Simulation summary

1. SrPt2Ga2 [I4/mmm]: DFT (r2SCAN) number of electrons in occupied 5d states per Pt atom 9.1, occupied Pt 5d band center relative to the Fermi level -3.48 eV, number of electrons in occupied 4s states per Ga atom 1.3, occupied Ga 4s band center relative to the Fermi level -6.63 eV, number of electrons in occupied 4p states per Ga atom 2.2, occupied Ga 4p band center relative to the Fermi level -3.66 eV
2. TiPt5Sb [P4/mmm]: DFT (r2SCAN) N_3d(EF) of Ti in states/(eV·Ti atom) 1.29, N_5d(EF) of Pt in states/(eV·Pt atom) 0.41, N_5s(EF) of Sb in states/(eV·Sb atom) 0.14, N_5p(EF) of Sb in states/(eV·Sb atom) 0.22
3. AuBaMg3 [P21/m]: DFT (r2SCAN) optical reflectivity R at 450 nm 67 %, optical reflectivity R at 550 nm 69 %, optical reflectivity R at 633 nm 71 %, optical reflectivity R at 650 nm 71 %
4. Cl4HfI2Rb2 [I4/mmm]: r2SCAN+rVV10 in-plane (ab) hole effective mass 2.5 m0, hole eff. mass (c direction) 0.89 m0
5. Ag2GeLaSn [I4mm]: DFT (r2SCAN) Vzz(La) 3.75 ×10²¹ V/m², ηQ(La) 0.00, absolute value of the nuclear quadrupole coupling constant of lanthanum 18.7 MHz, highest NQR transition frequency for La 4.00 MHz, Vzz(Ag) -3.33 ×10²¹ V/m², ηQ(Ag) 0.64
6. GaGe2LaPd [I-4m2]: DFT (r2SCAN) DOS at EF 0.22 per eV per atom
7. Al4CdP4Se [R3m]: DFT (r2SCAN) bulk modulus B 82 GPa
8. C18H12Br2 [P21/c]: r2SCAN+rVV10 bulk modulus B 13 GPa
9. FrNa5P2 [Immm]: r2SCAN+rVV10 calculated VBM–CBM gap 0.3 eV
10. Ca2CrTaO6 [P21/m]: r2SCAN+U Bader partial charge averaged over Ca sites 1.60 e, Bader partial charge averaged over Cr sites 1.89 e, Bader partial charge averaged over Ta sites 2.97 e, Bader partial charge averaged over O sites -1.34 e
11. NbO8Sb3 [Pc]: DFT (r2SCAN) modulus of rigidity (G) 64.8 GPa, Young's modulus 157 GPa, ν 0.21, calculated density 6.08 g/cm³, bulk modulus −V(∂P/∂V) 90.3 GPa, elastic anisotropy index Aᵁ 0.67
12. SiTi8 [I4/mmm]: DFT (r2SCAN) ρλ along the worst axis 12.8 ×10⁻¹⁶ Ω m²
13. TiGeO4 [Cmmm]: DFT (r2SCAN) absolute value of the nuclear quadrupole coupling constant of germanium 18.2 MHz, highest NQR transition frequency for Ge 2.94 MHz
14. Na3S6Tb2Tm [C2/m]: DFT (r2SCAN) (remark: 4f levels left out) energy above the convex hull 1 meV/atom, calculated density 4.60 g/cm³
15. AgSc6Te2 [Pnma]: DFT (r2SCAN) nearest-neighbour bond length d(Sc–Ag) 2.83 Å, nearest-neighbour bond length d(Sc–Te) 2.92 Å
16. SrAg2SiSe4 [I222]: r2SCAN+rVV10 elastic tensor component C44 18.4 GPa, elastic tensor component C55 18.5 GPa, elastic tensor component C66 20.1 GPa
17. As4Hf3NiPd3 [Pm]: DFT (r2SCAN) density of states at the Fermi level with spin-orbit coupling 0.08 per eV per atom
18. Hf3O [R32]: DFT (r2SCAN) mean atomic volume 17 Å³ per atom
19. Ca3Ga2As4 [Pnnm]: hybrid DFT (HSE06) calculated lowest direct bandgap 0.84 eV, calculated electronic band gap Eg with SOC included 0.77 eV
20. F6KNiPb [P312]: r2SCAN+U shifted to the HSE06 gap refractive index extrapolated to infinite wavelength 1.63, high-frequency dielectric constant ε∞ 2.66, refractive index n (λ = 589 nm) 1.68, long-wavelength birefringence 0.085, double refraction for 589 nm light 0.261, energy at which direct absorption first reaches 1 per micrometre 1.57 eV
21. DyHg2 [P6/mmm]: DFT (r2SCAN) Bader partial charge averaged over Dy sites 1.56 e, Bader partial charge averaged over Hg sites -0.78 e
22. CsF6K2W [P21/c]: r2SCAN+U absolute value of the nuclear quadrupole coupling constant of potassium 2.71 MHz, highest NQR transition frequency for K 1.48 MHz, Vzz(W) -5.68 ×10²¹ V/m², ηQ(W) 0.48
23. AgRhZn2 [P4/mmm]: DFT (r2SCAN) plasma energy ħω_p 6.63 eV, rms electron group velocity at EF 9.78 ×10⁵ m/s, resistivity–mean free path product (ρλ) 11.2 ×10⁻¹⁶ Ω m², lowest plasma frequency ωp 6.18 eV, Drude plasma energy (maximum over directions) 7.45 eV, best-axis ρλ 8.74 ×10⁻¹⁶ Ω m²
24. Ce3CuS7Si [P63]: DFT (r2SCAN) electron effective mass in the ab plane 19 m0, electron mass parallel to the c-axis 8.9 m0
25. CaGa2Mg4 [P42/mnm]: DFT (r2SCAN) absolute value of the nuclear quadrupole coupling constant of magnesium 5.24 MHz, highest NQR transition frequency for Mg 1.57 MHz, Vzz(Ga) 3.81 ×10²¹ V/m², ηQ(Ga) 0.70, absolute value of the nuclear quadrupole coupling constant of gallium 15.7 MHz, highest NQR transition frequency for Ga 8.48 MHz
26. melilite-type Ge2MnOS6Sr2: DFT (r2SCAN) number of electrons in occupied 3d states per Mn atom 5.3, mean energy of the filled manganese 3d states measured from the valence band edge -2.04 eV, number of electrons in occupied 4s states per Ge atom 1.0, mean energy of the filled germanium 4s states measured from the valence band edge -9.74 eV, number of electrons in occupied 4p states per Ge atom 1.5, mean energy of the filled germanium 4p states measured from the valence band edge -4.60 eV
27. HfTi5 [Immm]: DFT (r2SCAN) ε″ (interband, 3 eV) 18, ε″ (interband, 5 eV) 8.2
28. Ni2MnGa [I4/mmm]: DFT (r2SCAN) magnetization M 1.2 μB per atom [measured: Ni2MnGa (Fm-3m): saturation moment per atom 1.05 μB]
29. Ca3Pt4Si4 [Immm]: DFT (r2SCAN) hyperbolic window width 0.00 eV, mean imaginary dielectric constant ε₂ due to interband transitions at wavelengths of 800 to 2500 nm 35
30. AlIMgO6 [P-31c]: DFT (r2SCAN) energy separation ΔE to the next valence band 0.00 eV
31. SrAs3 [C2/m]: r2SCAN+rVV10 Vzz(Sr) 3.33 ×10²¹ V/m², ηQ(Sr) 0.60, absolute value of the nuclear quadrupole coupling constant of strontium 24.6 MHz, highest NQR transition frequency for Sr 3.97 MHz
32. CeP2Rb3Se8 [P21/c]: r2SCAN+rVV10 enthalpy of formation -1.1 eV atom⁻¹